Simulation summary

orthorhombic CuLa4LiO8 (Cmmm) by PBE+D3(BJ) (remark: doubtful: it includes the strain energy of another functional's geometry) => ΔH_f -2.84 eV per atom